Compound	Case	Functional	Remark	Result
amorphous In-Zn-O with In:Zn = 1:1	O atom (bonded to 2 In and 2 Zn at 2.00 to 2.29 Å), defect-free, melt-quenched sample 6	r2SCAN with semicore states	such values missed their lab check; a learned potential made the glass	quadrupole coupling C_Q of ¹⁷O -2.87 MHz
A-lanthanum oxide	substitutional silicon impurity at the lanthanum site paired with a substitutional nitrogen impurity at the oxygen site, charge +2, on the O site with 4 La at 2.37 to 2.45 Å, atom: O with 1 N at 1.54 Å and 5 La at 2.62 to 2.94 Å, 1.5 Å from the defect	r2SCAN ΔSCF	such values missed their lab check	core-level O 1s binding-energy shift (relative to the same site in the perfect crystal) 2.36 eV; core-level O 1s binding-energy shift (relative to the mean over O's sites in the perfect crystal) 2.10 eV; initial-state part of the O 1s shift (relative to the same site in the perfect crystal) 2.06 eV; final-state (screening) part of the O 1s shift (relative to the same site in the perfect crystal) 0.30 eV